First-principles data

- Ga3Al2PAs4 in Cm, no. 8: r²SCAN unit cell dimension a 6.892 Å, unit cell dimension b 19.91 Å, cell length c 3.980 Å
- MgLa2Zn(110) slab in P4/mmm, no. 123, 10.7 Å film: MACE-MPA-0 (machine-learned potential) γ_surf 0.73 J/m²
- strontium orthostannate in P42/ncm, no. 138, chromium-on-tin substitution, 1 in 4: GGA-PBEsol unit cell dimension a 5.687 Å, cell length c 12.36 Å, mean dopant-site bond length (CN = 6) 1.932 Å, relative change in volume per atom -3.432 %
- Ba3Al2GeSi in Imm2, no. 44: r²SCAN calculated E_gap 0.00 eV
- α-TiCr2, calcium-on-titanium substitution, 1 in 8: DFT-LDA (remark: doubtful: it includes the strain energy of another functional's geometry) substitution energy E_sub 3.92 eV
- Fe2NiAl3 in P4/mmm, no. 123: GGA-PBEsol N(E) within ~0.4 eV of EF 0.799 states/eV per atom, spin polarization P close to the Fermi level -37.70 %, maximum atom-resolved spin moment 0.480 Bohr magnetons
- Ti5Ni3 in P4/mmm, no. 123: r²SCAN unit cell dimension a 2.977 Å, cell length c 12.86 Å, crystallographic density Dx 6.055 g/cm^3, average nearest-neighbor distance ⟨dNN⟩ 2.597 Å, smallest interatomic separation 2.546 Å
- Ga5As2Sb3 in I-4m2, (100) surface, 4.2 Å film: GGA-PBEsol γ_surf 0.49 J/m²
- Al3GaC3 in Pm, no. 6: PBEsol+D3(BJ) (remark: doubtful: it includes the strain energy of another functional's geometry) ΔEf 0.08 eV per atom
- Mg3RhAl3Si2 in P-62m, (10-10) surface, 17.4 Å film: r²SCAN N(E) within ~0.2 eV of EF 0.323 states/eV per atom
- Nb3Cu2Al4 in C2/m, no. 12: r²SCAN N(E) within ~0.4 eV of EF 0.530 states/eV per atom
- Ba2CaPd3Bi4 in P-4m2, no. 115, neutral vacant palladium site (5-fold site), 30-atom cell: GGA-PBEsol N(E) within ~0.4 eV of EF 0.497 states/eV per atom
- Ni4Zn in R-3m, no. 166: PBEsol+DMFT long-time d-shell moment in the paramagnet (maximum over sites) 0.320 Bohr magnetons, largest equal-time local magnetic moment of any d shell 1.038 Bohr magnetons
- TaNb3C2(100) slab in Pmn21, no. 31, 6.1 Å film: r²SCAN electron work function 3.47 eV
- TiMnPd6 in P4/mmm, no. 123, neutral vacant titanium site, 32-atom cell, from the pure elements: GGA-PBEsol energy of formation 4.29 eV
- B4PN3 in Imm2, no. 44: RPA@r2SCAN ΔEf -0.69 eV per atom